Task: estimate the r²SCAN result for Y5ZrCu4 (P4/mmm).
Answer: volume 22.1 Å³/atom

Task: estimate the r²SCAN result for BiAg$_2$Ca$_8$ (#12).
Answer: reflectance (450 nm) 47 %, reflectance (550 nm) 54 %, reflectance (633 nm) 63 % and reflectance (650 nm) 64 %

Q: What does r2SCAN+rVV10 give for Bi$_2$AuSr$_2$ (#12)?
A: The bulk modulus is 40 GPa.

Task: estimate the r²SCAN result for IrRhSrP$_2$ (#154).
Answer: bulk over shear modulus 2.38, longitudinal sound speed 5.16 km/s, transverse sound speed 2.68 km/s, mean sound speed 3.00 km/s, Debye temperature 337 K and minimum lattice thermal conductivity 0.84 W/(m K)

Task: estimate the r²SCAN result for IrScBa$_3$O$_6$ (#167).
Answer: volume 15.5 Å³/atom

Q: What does HSE give for Ba$_4$Sb$_2$SiSe$_{11}$ (#36)?
A: The computed band gap is 1.72 eV.
Experimentally, it has a band gap of 1.43 eV (orthorhombic).

Task: estimate the r²SCAN result for Y2RhPt (Fm-3m).
Answer: electrons per atom (filled shells, Y 4d) 2.0, band centre from the Fermi level (filled shells, Y 4d) -2.82 eV, electrons per atom (filled shells, Rh 4d) 8.5, band centre from the Fermi level (filled shells, Rh 4d) -2.26 eV, electrons per atom (filled shells, Pt 5d) 9.0 and band centre from the Fermi level (filled shells, Pt 5d) -3.67 eV

Task: estimate the r²SCAN result for MgInGa2 (Pmmn).
Answer: interband ε2 (3 eV) 6.6 and interband ε2 (5 eV) 1.3

Q: What does r2SCAN+rVV10 give for Sr4BiAsI2 (P2/m)?
A: The nearest neighbours (Sr–As) is 3.10 Å, the nearest neighbours (Sr–Bi) is 3.23 Å and the nearest neighbours (Sr–I) is 3.51 Å.

Q: What does r²SCAN give for ReMg$_2$Li$_3$O$_6$ (#12)?
A: The magnetic moment is 0.00 μB/atom.

Q: What does r²SCAN give for In$_2$Ru$_3$La$_{12}$ (#139)?
A: The density is 6.77 g/cm³.

Q: What does r²SCAN give for Zn$_2$BO$_3$Cl (#167)?
A: The mean Bader charge (Zn) is 1.35 e, the mean Bader charge (B) is 2.42 e, the mean Bader charge (O) is -1.48 e and the mean Bader charge (Cl) is -0.67 e.

Task: estimate the r²SCAN result for Zn$_2$Ir$_2$RuMgY$_3$ (#38).
Answer: plasma frequency 2.85 eV, rms Fermi velocity 4.13 ×10⁵ m/s, resistivity times mean free path 28.1 ×10⁻¹⁶ Ω m², lowest plasma frequency 2.46 eV, highest plasma frequency 3.27 eV and resistivity times mean free path along best axis 23.6 ×10⁻¹⁶ Ω m²

Q: What does r²SCAN give for Cu$_3$Pr$_3$Sb$_4$ (#220) (remark: 4f levels left out)?
A: The gap slope with pressure is -1.6 meV/GPa, the computed gap slope with log volume is 0.12 eV, the computed least direct gap slope with log volume is -0.73 eV and the hydrostatic bulk modulus is 76.8 GPa.

Q: What does r²SCAN give for PuPb$_2$CsO$_6$ (#146)?
A: The formation energy is -1.85 eV/atom.

Task: estimate the r²SCAN result for NpIn$_2$Ca$_3$N$_6$ (#12).
Answer: sizes of spin moments (with spin-orbit coupling, Np) 1.09 μB

Q: What does r2SCAN shifted to the HSE06 gap give for WSrBa$_2$O$_6$ (#14)?
A: The refractive index at 589 nm (along b) is 2.07, the refractive index at 589 nm (nearly perpendicular to the ab plane) is 2.07 and the refractive index at 589 nm (at 9° from a) is 2.08.

Task: estimate the r²SCAN result for Ti2WGa2 (P4/mbm).
Answer: mean Bader charge (Ti) 1.31 e, mean Bader charge (W) -0.51 e and mean Bader charge (Ga) -1.05 e

Q: What does r²SCAN give for Sr3ZnAl4 (Pmmn)?
A: The states at the Fermi level is 0.24 per eV per atom.

Task: estimate the r²SCAN result for RuSc$_3$Na$_4$O$_8$ (#166).
Answer: nearest neighbours (Sc–O) 2.11 Å, nearest neighbours (Ru–O) 2.12 Å and nearest neighbours (Na–O) 2.39 Å

Q: What does r²SCAN give for Ti3InC (Cmcm)?
A: The nearest neighbours (Ti–C) is 2.10 Å and the nearest neighbours (Ti–In) is 2.85 Å.

Q: What does r²SCAN give for UIrSi3 (I4mm)?
A: The plasma frequency is 2.21 eV, the rms Fermi velocity is 3.00 ×10⁵ m/s, the resistivity times mean free path is 32.5 ×10⁻¹⁶ Ω m², the lowest plasma frequency is 2.11 eV, the highest plasma frequency is 2.41 eV and the resistivity times mean free path along best axis is 30.8 ×10⁻¹⁶ Ω m².

Task: estimate the r²SCAN result for GaNbAu$_2$ (#123).
Answer: plasma frequency 6.33 eV, rms Fermi velocity 7.77 ×10⁵ m/s, resistivity times mean free path 10.0 ×10⁻¹⁶ Ω m², lowest plasma frequency 5.08 eV, highest plasma frequency 6.87 eV and resistivity times mean free path along best axis 8.49 ×10⁻¹⁶ Ω m²

Task: estimate the r²SCAN result for Ga$_5$Mn$_2$Ti (#139).
Answer: magnetisation 0.59 T and spin polarisation at Fermi level -20 %

Q: What does r²SCAN give for AuAgTe (#216)?
A: The mean Bader basin volume (Ag) is 20.1 Å³, the mean Bader basin volume (Au) is 21.8 Å³ and the mean Bader basin volume (Te) is 29.7 Å³.

Task: estimate the r²SCAN result for CoMnB$_2$ (#11).
Answer: elastic constant (C11) 496 GPa, elastic constant (C12) 158 GPa, elastic constant (C13) 148 GPa, elastic constant (C22) 495 GPa, elastic constant (C23) 206 GPa and elastic constant (C33) 368 GPa

Task: estimate the r²SCAN result for Ru$_2$Ca$_3$Ge$_7$ (#65).
Answer: permittivity at 633 nm (ε1) -2.6 and permittivity at 633 nm (ε2) 15

Task: estimate the r²SCAN result for Pt$_5$Pd$_2$Zr (#139).
Answer: volume 15.7 Å³/atom

Q: What does r2SCAN+rVV10 give for SnIn$_2$As$_3$ (#44)?
A: The plasma frequency is 3.61 eV, the rms Fermi velocity is 8.46 ×10⁵ m/s, the resistivity times mean free path is 34.1 ×10⁻¹⁶ Ω m², the lowest plasma frequency is 1.34 eV, the highest plasma frequency is 5.84 eV and the resistivity times mean free path along best axis is 14.2 ×10⁻¹⁶ Ω m².

Q: What does r²SCAN give for Co3MnS4 (P-43m)?
A: The energy above hull is 132 meV/atom, the cohesive energy is 4.18 eV/atom and the density is 3.87 g/cm³.

Task: estimate the r2SCAN+rVV10 result for LaCsTeCl$_2$ (#63).
Answer: formation energy -2.28 eV/atom

Q: What does r2SCAN+rVV10 give for C$_{11}$H$_{15}$Cl$_2$N$_2$O$_3$Re (#4)?
A: The electrons per atom (filled shells, N 2p) is 3.4, the band centre from the valence band top (filled shells, N 2p) is -6.25 eV, the electrons per atom (filled shells, H 1s) is 0.6, the band centre from the valence band top (filled shells, H 1s) is -5.75 eV, the electrons per atom (filled shells, Re 5d) is 4.7 and the band centre from the valence band top (filled shells, Re 5d) is -3.85 eV.